DFT results

Calculations on GaSiTe (space group R-3m) with hybrid DFT (HSE06) yield a least vertical distance from the electrons' band to the next, near its edge, in HSE06, up to 5 eV of 0.19 eV and a limited density-of-states mass of the electrons in HSE06 of 0.88 mₑ. With hybrid DFT (HSE06), we obtain for alpha-SnSe (space group Pnma) (carriers: electrons) a least vertical distance from the electrons' band to the next, near its edge, in HSE06, up to 5 eV of 0.00 eV. With hybrid DFT (HSE06), we obtain for 2H-molybdenum diselenide (space group P63/mmc) a least vertical distance from the electrons' band to the next, near its edge, in HSE06, up to 5 eV of 0.62 eV and a limited density-of-states mass of the electrons in HSE06 of 1.79 mₑ. Calculations on Li4YZnP3 (space group R3m) with hybrid DFT (HSE06) yield a least vertical distance from the electrons' band to the next, near its edge, in HSE06, up to 5 eV of 1.48 eV and a limited density-of-states mass of the electrons in HSE06 of 1.39 mₑ.